r2SCAN+rVV10 predicts that (2,4-dimethylpentadienyl)(ethylcyclopentadienyl)ruthenium adsorbed on a full inhibitor layer of trimethoxy(propyl)silane (bound by Si(nPr)(OMe)3 + H* → SiC5H13O2* + CH4O; 2.8 per nm²) on amorphous SiO<sub>2</sub> with 4.1 OH per 100 Å² of surface (1.45 nm² periodic slab model) (remark: not checked against measurements; one patch of a glass that a learned potential made; the slab has a lower form) has a molecular adsorption energy (negative if bound) of -0.64 eV.